1. 4H-SiC, (Mg_Si + P_C) complex, 4H, Q = +1, close to C_3v symmetry: HSE06 at r²SCAN's lattice (remark: the ground state's spin is unsure) mean Mg–C distance over 3 neighbors of the defect Mg atom in a 96-site cell with one k-point 2.078 angstrom